DFT results

formula  case  functional  interatomic distance d_P–Al from the defect P, averaged over 4 adjacent Al atoms [Å]  net spin magnetic moment [μ_B]
sapphire (Al2O3)  substitutional P impurity at the O site (P_{O}), charge -1, C2 symmetry  r²SCAN  2.120  0